Within DFT-r2SCAN, carbon at the Σ9 (114)[1-10] symmetric tilt grain boundary in fcc iridium (one solute atom per 1.25 nm²) (remark: only its sign was checked against measurements; the parted cell's thin grains changed as it relaxed) is found to have a Rice-Wang change in the work of separation per solute atom (negative if embrittling) (solute left where the cleavage finds it) of -0.77 eV and a change in the work of separation per area (solute left where the cleavage finds it) of -0.10 J/m². Within r2SCAN+rVV10, a free-standing (211) film of 5 cation layers cut from antipolar orthorhombic (Pbca) Hf0.5Zr0.5O2 (indexed on a 10.0 × 5.2 × 5.1 Å cell, Hf and Zr in alternate planes, with 8 H2O taken up on each face per 90 Å² cell) (remark: not checked against measurements; some molecules are loosely bound and turn easily; sensitive to the arrangement of H) is found to have a mean bond length of OH bound to 2 cations (at the face with the higher vacuum level) of 2.15 Å, a mean Bader charge of OH bound to 2 cations (at the face with the higher vacuum level) of -0.69 e, a mean bond length of OH bound to 3 cations (at the face with the higher vacuum level) of 2.27 Å, a mean Bader charge of OH bound to 3 cations (at the face with the higher vacuum level) of -0.70 e, a mean Bader charge of H2O bound to no cations (at the face with the higher vacuum level) of 0.00 e and a mean bond length of H2O bound to 1 cation (at the face with the higher vacuum level) of 2.28 Å. Within r2SCAN ΔSCF on r2SCAN+rVV10 geometries, a C atom (bonded to 2 O and C, and to Mo of the surface) of intact adsorbed EtCOOH on pristine molybdenum (110) substrate (coverage 0.89 per nm²) (remark: not checked against measurements) is found to have a core-level C 1s binding-energy shift (relative to C bonded to 2 O and C in gaseous EtCOOH, after adding the adsorbate-free surface's work function) of -3.81 eV, an initial-state part of the C 1s shift (relative to C bonded to 2 O and C in gaseous EtCOOH, after adding the adsorbate-free surface's work function) of 0.11 eV and a final-state (screening) part of the C 1s shift (relative to C bonded to 2 O and C in gaseous EtCOOH, after adding the adsorbate-free surface's work function) of -3.92 eV. Within r2SCAN + T-matrix and Boltzmann transport, interstitial Ni in cubic BAs in F-43m (neutral, 1e20 defects/cm³, 300 K, relaxation-time approximation) (remark: this method missed its lab check; rough, as an atom is too loosely held to be harmonic) is found to have a phonon frequency (below which 50% of the heat is carried) of 4.9 THz and a phonon mean free path (below which 50% of the heat is carried) of 180 nm. Within TASK on r2SCAN geometries, In2O3 (Ia-3) with Hf on 3.12% of the In sites (9.5×10²⁰ cm⁻³) (periodic array of neutral dopants, site beside 6 O, at the undoped r2SCAN lattice, site symmetry 2, no spin-orbit coupling) (remark: the same calculation in HSE06 missed its lab check; another form is close in energy, and other methods may prefer it) is found to have a computed change in the band gap (undoped host with as many electrons in jellium) of -0.053 eV, a rise of the absorption edge (undoped host with as many electrons in jellium) of 1.084 eV, an optical effective mass (undoped host with as many electrons in jellium) of 0.395 m_e and a unscreened plasma energy (undoped host with as many electrons in jellium) of 1.83 eV. An H atom (neighbours Zn at 1.54 Å (which has 3 O); nearest O at 2.39 and 2.63 Å) at interstitial H (charge -1; as H on metal; nearest metals Zn at 1.5 Å, Ga at 2.5 Å, Ga at 2.7 Å, In at 2.9 Å and Ga at 3.0 Å) in InGaZnO4 quenched into the amorphous state at 3 K ps⁻¹ was studied in HSE06 on r2SCAN geometries (remark: such values missed their lab check, which had only other elements; a learned potential made the glass; usually not the lowest form at this charge; includes a lasting rearrangement of the glass), where its quadrupole coupling C_Q of ²H equals 0.077 MHz and its field-gradient asymmetry η equals 0.07. polar orthorhombic (Pca21) ZrO2 with La on 6.25% of the cation sites and Nb on 6.25% of the cation sites (stress-free, one quasi-random Zr28La2Nb2O64 cell) was studied in DFT-PBEsol (remark: not checked against measurements), where its lattice constant a equals 5.278 Å, its lattice constant b equals 5.086 Å and its lattice constant c equals 5.104 Å. Within r2SCAN with spin–orbit coupling + Boltzmann transport with a constant mean free path, BaCu2Ga in R-3m (r2SCAN structure) (remark: not checked against measurements) is found to have a transverse orbital magnetoresistance Δρ/ρ (averaged over three axes, with field times mean free path at 100 T nm) of 1.3 %, a transverse orbital magnetoresistance Δρ/ρ (averaged over three axes, with field times mean free path at 1000 T nm) of 44 %, a longitudinal orbital magnetoresistance Δρ/ρ (averaged over three axes, with field times mean free path at 100 T nm) of 0.39 % and a longitudinal orbital magnetoresistance Δρ/ρ (averaged over three axes, with field times mean free path at 1000 T nm) of 12 %. SrAu2Ge2 in I4/mmm (r2SCAN structure) was studied in r2SCAN with spin–orbit coupling, where its ballistic conductance per area (across the (001) plane) equals 0.594 ×10¹⁵ S/m², its ballistic conductance per area (across the (100) plane) equals 0.474 ×10¹⁵ S/m², its ballistic conductance per area (across the (110) plane) equals 0.457 ×10¹⁵ S/m², its ballistic conductance per area (across the (101) plane) equals 0.493 ×10¹⁵ S/m² and its ballistic conductance per area (across the (111) plane) equals 0.474 ×10¹⁵ S/m². HfCl4 adsorbed on a full inhibitor layer of CF3COOH (bound by CF3COOH + OH* → C2O2F3* + H2O; 3.4 per nm²), less one molecule per cell, on amorphous SiO2 with 4.1 OH per nm² (1.45 nm² cell) was studied in transition-state theory on r2SCAN+rVV10 (remark: not checked against measurements; one patch of a glass that a learned potential made; the slab has a lower form; with estimated vibrations), where its Arrhenius activation energy of molecular desorption (250 °C) equals 0.96 eV, its log10 of the prefactor of molecular desorption in s⁻¹ (250 °C) equals 17.8, its log10 of the rate constant of molecular desorption in s⁻¹ (150 °C) equals 6.4, its log10 of the rate constant of molecular desorption in s⁻¹ (250 °C) equals 8.6 and its log10 of the rate constant of molecular desorption in s⁻¹ (350 °C) equals 10.0. the gas-phase dissociation Mo(EtCp)(CO)2⁻ → Mo(CO)2⁻ + EtCp was studied in ωB97M-V//ωB97X-D3(BJ) (remark: not checked against measurements), where its dissociation energy at 0 K equals 4.85 eV. an isolated pair of neutral Y and Cd atoms (lowest electronic state found, spin-unrestricted) was studied in scalar-relativistic r2SCAN, where its net number of unpaired spins (0.7 Å apart) equals 3, its net number of unpaired spins (0.8 Å apart) equals 3, its net number of unpaired spins (0.9 Å apart) equals 3, its net number of unpaired spins (1 Å apart) equals 3, its net number of unpaired spins (1.1 Å apart) equals 3 and its net number of unpaired spins (1.2 Å apart) equals 3. Within RPBE on rescaled rev-vdW-DF2 geometries, Pt in place of one Ti atom in the top plane of the Ti(0001) surface (remark: the same calculation in rev-vdW-DF2 missed its lab check on pure metals; magnetic, but relaxed without spin) is found to have a substitution energy (Pt taken from solid Pt, Ti returned to solid Ti) of -2.15 eV and a segregation energy (from the like site 4.5 Å deep, negative if this site is favored) of -0.41 eV. Germanium replacing selenium in 3R-InSe (on the 3a site with 3 In neighbours at a mean 2.65 Å) was studied in DD-RSH-CAM, where its transition level above valence band (0/-1) equals 0.77 eV and its transition level below conduction band (0/-1) equals 0.67 eV. the gas-phase reaction AlH(CH3)I → Al(CH3)I + H was studied in RPBE//PBE0-D3(BJ) (remark: not checked against measurements), where its reaction enthalpy at 298 K equals 313.2 kJ/mol. gaseous TiCl(NH2) (name: amidochlorotitanium) was studied in r2SCAN-D4//ωB97X-D3(BJ) (remark: not checked against measurements), where its vertical ionization energy equals 7.33 eV, its adiabatic ionization energy equals 7.11 eV, its vertical electron affinity equals 0.60 eV, its adiabatic electron affinity equals 0.66 eV and its anion vertical detachment energy equals 0.72 eV.